{"compound": "alpha-aluminum(III) oxide", "space_group": "No. 167", "system": "Al vacancy paired with a substitutional Ca impurity at the Al site (V_Al–Ca_Al)", "method": "HSE06", "remark": "Ca_Al–v_Al(+3) can rearrange into a lower defect; the host may rearrange around Ca_Al–v_Al(+3); Ca_Al–v_Al can rearrange into a lower defect; v_Al(+2) can rearrange into a lower defect; the host may rearrange around v_Al(+2); v_Al can rearrange into a lower defect", "binding energy (positive if they attract) (Ca_Al(+1) + v_Al(+2) → Ca_Al–v_Al(+3)) [eV]": 0.89}
{"compound": "4H-carborundum", "system": "Si vacancy paired with a substitutional S impurity at the C site (V_Si–S_C)", "method": "HSE06", "remark": "S_C–v_Si can rearrange into a lower defect; v_Si(-4) may not be converged; v_Si can rearrange into a lower defect", "binding energy (positive if they attract) (Fermi level at the conduction band's bottom) [eV]": 5.37}
{"compound": "monoclinic indium gallium zinc oxide", "space_group": "No. 10", "system": "F in an interstitial position paired with a substitutional Hf impurity at the In site (Fᵢ–Hf_In), ordered alloy structure", "method": "PBE0", "remark": "Hf_In–F_i(+2) can rearrange into a lower defect; Hf_In–F_i can rearrange into a lower defect; F_i(+1) can rearrange into a lower defect; F_i can rearrange into a lower defect", "binding energy (positive if they attract) (Hf_In(+1) + F_i(+1) → Hf_In–F_i(+2)) [eV]": 0.01}
{"compound": "baddeleyite (zirconium(IV) oxide)", "system": "substitutional Ca impurity at the Zr site paired with a substitutional C impurity at the O site (Ca_Zr–C_O)", "method": "PBE0", "binding energy (positive if they attract) (C_O(+1) + Ca_Zr(-2) → C_O–Ca_Zr(-1)) [eV]": 0.87, "binding energy (positive if they attract) (C_O(0) + Ca_Zr(-2) → C_O–Ca_Zr(-2)) [eV]": 0.24, "binding energy (positive if they attract) (C_O(-2) + Ca_Zr(-2) → C_O–Ca_Zr(-4)) [eV]": -1.39}
{"compound": "monoclinic hafnium(IV) oxide", "space_group": "No. 14", "system": "O vacancy paired with a substitutional Zr impurity at the Hf site (V_O–Zr_Hf)", "method": "r²SCAN", "binding energy (positive if they attract) (Zr_Hf(0) + v_O(+2) → Zr_Hf–v_O(+2)) [eV]": 0.02, "binding energy (positive if they attract) (Zr_Hf(0) + v_O(+1) → Zr_Hf–v_O(+1)) [eV]": 0.09, "binding energy (positive if they attract) (Zr_Hf(0) + v_O(0) → Zr_Hf–v_O(0)) [eV]": 0.08, "binding energy (positive if they attract) (Zr_Hf(0) + v_O(-1) → Zr_Hf–v_O(-1)) [eV]": 0.24, "binding energy (positive if they attract) (Zr_Hf(-1) + v_O(-1) → Zr_Hf–v_O(-2)) [eV]": 0.22}
{"compound": "wurtzite gallium mononitride", "system": "F in an interstitial position paired with a substitutional Mn impurity at the Ga site (Fᵢ–Mn_Ga)", "method": "r²SCAN", "remark": "Mn_Ga–F_i can rearrange into a lower defect; F_i can rearrange into a lower defect", "binding energy (positive if they attract) (Mn_Ga(+1) + F_i(+1) → Mn_Ga–F_i(+2)) [eV]": 1.29, "binding energy (positive if they attract) (Mn_Ga(+1) + F_i(0) → Mn_Ga–F_i(+1)) [eV]": 1.56, "binding energy (positive if they attract) (Mn_Ga(+1) + F_i(-1) → Mn_Ga–F_i(0)) [eV]": 1.29, "binding energy (positive if they attract) (Mn_Ga(0) + F_i(-1) → Mn_Ga–F_i(-1)) [eV]": 1.09, "binding energy (positive if they attract) (Mn_Ga(-1) + F_i(-1) → Mn_Ga–F_i(-2)) [eV]": -0.26}
{"compound": "β-Ga2O3", "space_group": "C2/m", "system": "C on O's site next to Zn on Ga's site", "method": "HSE06", "remark": "the host may rearrange around C_O–Zn_Ga(+5); C_O–Zn_Ga(+5) may not be converged", "binding energy (positive if they attract) (C_O(+4) + Zn_Ga(+1) → C_O–Zn_Ga(+5)) [eV]": 4.12}
{"compound": "diamond (carbon)", "system": "Sn at a substitutional site paired with N at a substitutional site (Sn_C–N_C)", "method": "r²SCAN", "binding energy (positive if they attract) (N_C(+1) + Sn_C(0) → N_C–Sn_C(+1)) [eV]": 1.58, "binding energy (positive if they attract) (N_C(0) + Sn_C(0) → N_C–Sn_C(0)) [eV]": 1.54, "binding energy (positive if they attract) (N_C(-1) + Sn_C(0) → N_C–Sn_C(-1)) [eV]": 2.29}